{"compound": "antifluorite Mg2C", "method": "PET-OMAD-S (machine-learned potential)", "V/N [Å3/atom]": 13}
{"compound": "SrAg2Si2", "space_group": "I4/mmm", "system": "Ba dopant on a Sr site, sublattice concentration 1/5", "method": "r2SCAN meta-GGA", "D(E) averaged from about 0.4 eV below to about 0.4 eV above E_F [states/eV per atom]": 0.302}